Within optB88-vdW//r2SCAN+rVV10, the reaction [C2H3O2]* + Ru(EtCp)(dmpd) → dmpd* + [C2H3O2]Ru(EtCp)* (Ru(EtCp)(dmpd) = (2,4-dimethylpentadienyl)(ethylcyclopentadienyl)ruthenium) at a full inhibitor layer of acetic acid (bound by AcOH + OH* → C2H3O2* + H2O; 3.4 per nm²) on amorphous SiO2 with 4.1 OH per 100 Å² of surface (1.45 nm² surface unit cell) (remark: not checked against measurements; a higher saddle may lie on the way; from a constrained structure, not a true saddle; one patch of a glass that a learned potential made; the slab has a lower form) is found to have an E_TS relative to the separated reactants of 1.89 eV.
a freestanding ZrO2 membrane with (100) faces and 2 cation layers, derived from the cubic Fm-3m polymorph (clean surface, symmetry-constrained) was studied in one-shot HSE06 on r2SCAN+rVV10 orbitals and geometries (remark: not checked against measurements; keeps its phase only while its symmetry is held; the k-mesh can miss a band edge), where its electron affinity E_vac − E_C (bulk E_C, avg. of both faces) equals 4.10 eV.
Within transition-state theory on RPBE//r2SCAN+rVV10, the reaction SiH3* → SiH* + H2(g) (elimination from an adsorbed fragment; the group's H leaves with one of its own H atoms) at the two atoms of one dimer (Si-SiH3 and Si-H) on otherwise H-passivated Si(001)-2×1 surface (surface cell area 2.36 nm²) (remark: not checked against measurements) is found to have a decadic logarithm of the kinetic constant for passing over the barrier, k in s⁻¹, at 400 °C of -1.5, a decadic logarithm of the kinetic constant for passing over the barrier, k in s⁻¹, at 600 °C of 1.9, a decadic logarithm of the kinetic constant for passing over the barrier, k in s⁻¹, at 800 °C of 4.0 and a decadic logarithm of the kinetic constant for passing over the barrier, k in s⁻¹, at 1000 °C of 5.5.
The etch step *TiF2 + HCl(g) → *TiF2-Cl + H (on 1 F) (HCl splitting its H-Cl bond) on fluorinated anatase TiO2(101), with 5.2 terminal F and 5.2 bridging F per nm² (1.16 nm² supercell) was studied in HSE06-D3(BJ)//r2SCAN+rVV10 (remark: not checked against measurements), where its activation barrier relative to the adsorbed reactants equals 1.17 eV, its TS energy relative to isolated reactants equals 0.94 eV and its overall activation barrier ΔE‡ (largest uphill difference between any state and a subsequent one) equals 1.17 eV.
An In atom (bonded to 5 O at 2.09 to 2.20 Å) in InGaZnO4 (amorphous, low density, 5.53 g/cm³) (sample 7, generated by quenching, no defect introduced) was studied in r2SCAN with semicore states (remark: such values missed their lab check, which had only other elements; a learned potential made the glass), where its C_Q (e²qQ/h) of ¹¹⁵In equals 324 MHz.
The mean line of the regular O atoms inside the amorphous HfO2 in a stack of amorphous InGaZnO4 capped with amorphous HfO2 was studied in HSE06 ΔSCF (remark: one small model of the interface; the band offset between the layers probably has the wrong sign), where its energy of the O 1s core level below the valence band maximum (VBM) of amorphous InGaZnO4, calibrated to a single measured line equals 527.08 eV.
Within optB88-vdW//rev-vdW-DF2, the reaction WOF4(g) + 5 SiH3Cl(g) → WSi2(s) + 2 SiF2(g) + SiO(g) + 5 H2(g) + 5 HCl(g) (remark: this method missed its lab check, putting depositions too far uphill) is found to have a reaction energy (electronic) of 4.35 eV, a Δ_rG at 200 °C, p_i = 1 bar for every gas of -0.08 eV, a Δ_rG at 300 °C, p_i = 1 bar for every gas of -0.93 eV and a Δ_rG at 400 °C, p_i = 1 bar for every gas of -1.78 eV.
A C atom (in C3H7Cl2Si; bonded to 2 H, C and Si) of reacted Si(nPr)Cl3 (split into C3H7Cl2Si (on O) and Cl (with no bond to the surface)) on a-Al2O3 functionalized with OH at 7.2 groups/nm² (surface coverage 0.90 nm⁻²) was studied in PBEsol ΔSCF on r2SCAN+rVV10 geometries (remark: its lab check passed, but had no case like this; one small patch, and a learned potential made the glass; the surface is metastable, as it has a lower form; other products may be lower), where its C 1s XPS binding energy referred to the vacuum level of the surface before adsorption and calibrated to a single measured peak equals 289.68 eV.